DFT results

At the r²SCAN ΔSCF on r²SCAN+rVV10 geometries level, a C atom (bonded to 2 H and 2 C) of intact adsorbed (2,4-dimethylpentadienyl)(ethylcyclopentadienyl)ruthenium on Ru(0001)-p(2×2)-O (θ = 1/4, hcp sites) (coverage 0.99 per nm²) (remark: not checked against measurements) shows an initial-state part of the C 1s shift (relative to C bonded to 2 H and 2 C in gaseous Ru(EtCp)(dmpd), after adding the adsorbate-free surface's work function) of 1.55 eV.
At the r²SCAN ΔSCF on r²SCAN+rVV10 geometries level, a C atom (bonded to 3 H and N; one of 4 alike) of intact adsorbed SiMe2(NMe2)2 on clean TiN(100) (coverage 0.86 per nm²) (remark: not checked against measurements) shows an initial-state part of the C 1s shift (relative to C bonded to 3 H and N in gaseous SiMe2(NMe2)2, after adding the adsorbate-free surface's work function) of 1.01 eV.
At the r²SCAN ΔSCF on r²SCAN+rVV10 geometries level, a C atom (bonded to O and Co, and to Si of the surface) of intact adsorbed Co(CO)3(NO) on bare Si(100) in the p(2×2) buckled-dimer reconstruction (coverage 0.85 per nm²) (remark: not checked against measurements) shows an initial-state part of the C 1s shift (relative to C bonded to O and Co in gaseous Co(CO)3(NO)) of 0.05 eV.
According to r²SCAN ΔSCF on r²SCAN+rVV10 geometries, a C atom (in C2H3O2; bonded to 2 O and C) of reacted acetic acid (split into C2H3O2 (on Si) and H (on O)) on dried amorphous SiO2, with strained, exposed Si and 1.4 free OH per nm² (coverage 0.69 per nm²) (remark: not checked against measurements; one small patch, and a learned potential made the glass; the surface is metastable, as it has a lower form; other products may be lower) has a C 1s BE shift due to initial-state effects (ref. C bound to 2 O and C in AcOH vapour) of 0.96 eV.
At the r²SCAN ΔSCF on r²SCAN+rVV10 geometries level, a C atom (bonded to 3 H and C; one of 2 alike) of intact adsorbed iPrOH on Mo(110), with half a layer of O in threefold hollows (2×1) (coverage 0.89 per nm²) (remark: not checked against measurements) shows an initial-state part of the C 1s shift (relative to C bonded to 3 H and C in gaseous iPrOH, after adding the adsorbate-free surface's work function) of 1.33 eV.
At the r²SCAN ΔSCF on r²SCAN+rVV10 geometries level, a C atom (bonded to H and 2 C; one of 5 alike) of intact adsorbed benzaldehyde on amorphous Al2O3 with 7.2 OH groups/nm² (coverage 0.90 per nm²) (remark: not checked against measurements; one small patch, and a learned potential made the glass; the surface is metastable, as it has a lower form) shows an initial-state part of the C 1s shift (relative to C bonded to H and 2 C in gaseous benzaldehyde, 1.39 and 1.39 Å from its heavy neighbours) of 0.77 eV.